{"compound": "wurtzite Al0.67Sc0.33N(0001) film sandwiched between Ru-terminated RuAl(001) electrodes under short-circuit conditions", "system": "8 cation planes thick, ordered alloy with zigzag chains of the rarer cation, CsCl-type RuAl strained to fit the film, abrupt single-domain model, planes counted from the interface that the polarization points away from", "method": "r2SCAN+rVV10", "remark": "not checked against measurements; the electrode is strained by up to 5.5%", "average cation charge from Bader analysis in cation layer 7 [e]": 2.22, "average cation charge from Bader analysis in cation layer 8 [e]": 2.12}
{"compound": "MFM capacitor at V = 0 (film: Pca21 Hf0.5Zr0.5O2 (001), both electrodes: W (110))", "system": "8 cation planes thick, ordered alloy, bcc W strained to fit the film, abrupt single-domain model, polarization counted from cubic fluorite, with 1/2 O added and 1/2 H added for each outermost cation at its top interface, polarized toward the top interface, planes counted from the interface that the polarization points away from", "method": "r2SCAN+rVV10", "remark": "not checked against measurements", "average cation charge from Bader analysis in cation layer 7 [e]": 2.67, "average cation charge from Bader analysis in cation layer 8 [e]": 2.52}
{"compound": "a shorted capacitor of tetragonal (P4mm) PbTiO3 (001) between Ir(001) electrodes", "system": "17 cation planes thick, ending in PbO, fcc Ir strained to fit the film, abrupt single-domain model, planes counted from the interface that the polarization points away from", "method": "r2SCAN+rVV10", "remark": "not checked against measurements", "average cation charge from Bader analysis in cation layer 7 [e]": 1.42, "average cation charge from Bader analysis in cation layer 8 [e]": 2.28, "average cation charge from Bader analysis in cation layer 9 [e]": 1.42, "average cation charge from Bader analysis in cation layer 10 [e]": 2.28, "average cation charge from Bader analysis in cation layer 11 [e]": 1.42, "average cation charge from Bader analysis in cation layer 12 [e]": 2.28}
{"compound": "short-circuited SrNbO3(001)/wurtzite Al0.67Sc0.33N(0001)/SrNbO3(001) capacitor with SrO-terminated electrodes", "system": "8 cation planes thick, ordered alloy with zigzag chains of the rarer cation, cubic perovskite SrNbO3 strained to fit the film, abrupt single-domain model, planes counted from the interface that the polarization points away from", "method": "r2SCAN+rVV10", "remark": "not checked against measurements; an electrode reconstructed", "average cation charge from Bader analysis in cation layer 7 [e]": 2.20, "average cation charge from Bader analysis in cation layer 8 [e]": 2.20}